Calculated properties

With ωB97M-V/SMD//B3LYP-D4, we obtain for the conversion of NH3 + Ti(OH)3(OTi(OH)3) to Ti(OH)3(NH2) + Ti(OH)4 in water (1 M in pure H2O, no dissociation, no explicit solvent waters) (remark: checked against only a few measurements) a Gibbs free energy of reaction at 25 °C of 25.7 kJ mol⁻¹ and a Δ_rE (electronic) of 30.6 kJ mol⁻¹.
With r2SCAN+rVV10, we obtain for Lu-doped wurtzite GaN with Lu on 8.33% of cation sites ((0001) film, in-plane biaxial strain 0%, a single quasi-random Ga44Lu4N48 configuration) (remark: this method missed its lab check) an ε_∞,⊥ of 5.52 and an ε_zz^∞ (z ∥ c) of 5.69.